Formula	Case	Functional	Kinetic energy of the SiF₃ centre-of-mass motion normal to the surface after 146.8 fs [eV]	Kinetic energy of the SiF₃ centre-of-mass motion normal to the surface after 191.8 fs [eV]
(111) face of silicon with every top atom singly terminated by hydrogen and a subsequent HF loading of 5.2 nm⁻²	recoil ejection of SiF3 from the surface, SiF₃ with 1 Si-Si bond to the surface given 6.271 eV of translational energy straight out along the normal, its Si starting 1.13 Å under the highest atom, single run in a 1.15 nm² cell at 0 K	r²SCAN molecular dynamics	0.70	0.32